Ta2Nb2CN [P3m1] was studied in r2SCAN+SOC, where its atomic volume equals 13.7 Å^3/atom.